Calculated properties

[DFT (LDA)] MoVSSe3 (P3m1), P atom occupying a Se lattice site (site 1 of 3), -1% equibiaxial strain parallel to (0001), P doping level 16.7%: density of electronic states g(E) within roughly 0.4 eV on either side of the Fermi level = 0.273 states/eV per atom, net μ_spin per cell = 0.001 μ_B, largest single-site spin moment (m_max) = 0.000 μ_B, spin polarisation of the electronic states near the Fermi level = -11.22 %
[rigid-ion Morse (force field)] high-temperature BaGeO3(001) slab, film thickness 6.4 Å: surface formation energy = 0.50 J m⁻²
[r2SCAN+rVV10] HfSnS3Se (P3m1), neutral S-site vacancy (site 1 of 3), 24-atom host supercell: theoretical maximum gap around the Fermi energy = 0.876 eV, theoretical E_gap (HOMO-LUMO) = 0.876 eV
[r2SCAN+rVV10] VTaC2 (P-6): formation energy per atom = -0.09 eV/atom